r2SCAN gives SmNi2Ge2 [I4/mmm, no. 139] a density of 8.40 g/cm³, an energy above competing phases of -46 meV/atom and a states at Fermi level of 0.64 per eV per atom.